Computed values

1. NaBa4Sb3O12 (space group Im-3m): r2SCAN0 high-frequency dielectric constant 3.62